{"compound": "rock-salt magnesia", "system": "complex formed by a vacancy on the O sublattice and a Ti-for-Mg substitution, charge -1, spin 3/2, about C4v symmetry, nucleus: Ti with 5 O at 2.23 to 2.36 Å, part of the defect and with the most spin", "method": "DFT-HSE06", "remark": "not checked against measurements", "nuclear quadrupole coupling constant CQ of ⁴⁷Ti [MHz]": 18.0, "EFG asymmetry parameter η": 0.00}
{"compound": "tetragonal SrTiO3", "space_group": "I4/mcm", "system": "Pt on Ti's site, charge +1, spin 1/2, about C1 symmetry, nucleus: Ti with 6 O at 1.84 to 2.07 Å, 3.98 Å from the atom with the most spin", "method": "r²SCAN on HSE06 geometries", "remark": "not checked against measurements; some of the distortion may be the host's own", "nuclear quadrupole coupling constant CQ of ⁴⁷Ti [MHz]": 8.06}
{"compound": "beta-gallia", "space_group": "No. 12", "system": "complex formed by a Zn-for-Ga substitution and a Ti-for-Ga substitution, charge +1, spin 1/2, on the Ga site with 4 O at a mean 1.84 Å and the Ga site with 6 O at a mean 2.00 Å, about C1 symmetry, nucleus: Ti with 6 O at 1.81 to 2.14 Å, part of the defect, 4.65 Å from the atom with the most spin", "method": "r²SCAN on HSE06 geometries", "remark": "not checked against measurements", "nuclear quadrupole coupling constant CQ of ⁴⁷Ti [MHz]": 28.6}
{"compound": "anatase titania", "space_group": "No. 141", "system": "Co-for-Ti substitution, charge +1, spin 1, about Cs symmetry, nucleus: Ti with 6 O at 1.93 to 1.97 Å, 3.72 Å from the atom with the most spin", "method": "DFT-HSE06", "remark": "not checked against measurements; a lower, rearranged state exists", "nuclear quadrupole coupling constant CQ of ⁴⁷Ti [MHz]": 10.7, "EFG asymmetry parameter η": 0.05}
{"compound": "4H-carborundum", "space_group": "No. 186", "system": "complex formed by a Ti-for-Si substitution and antisite Si on the C sublattice, 4H polytype, charge -1, spin 1/2, on the quasi-cubic site of C and the quasi-cubic site of Si, about Cs symmetry, nucleus: Ti with 4 C at 1.98 to 2.36 Å and 3 Si at 2.35 to 2.64 Å, part of the defect and with the most spin", "method": "DD-PBE0 on HSE06 geometries", "remark": "not checked against measurements", "nuclear quadrupole coupling constant CQ of ⁴⁷Ti [MHz]": -11.2}
{"compound": "monoclinic zirconium oxide", "system": "complex formed by a Ti-for-Zr substitution and a La-for-Zr substitution, charge -2, spin 1/2, about C1 symmetry, nucleus: Ti with 7 O at 1.92 to 2.66 Å, part of the defect and with the most spin", "method": "DD-PBE0 on HSE06 geometries", "remark": "not checked against measurements", "nuclear quadrupole coupling constant CQ of ⁴⁷Ti [MHz]": -55.1}